Task: estimate the ωB97X-D3(BJ) result for gaseous Bi(vinyl)3⁻ (doublet, anion of: trivinylbismuth) (remark: the ion is at best metastable).
Answer: shortest central atom–ligand distance d(Bi–C) 2.236 Å, longest centre–ligand distance r_max(Bi–C) 2.368 Å, smallest C–Bi–C bond angle 86 degrees and largest C–Bi–C bond angle 127 degrees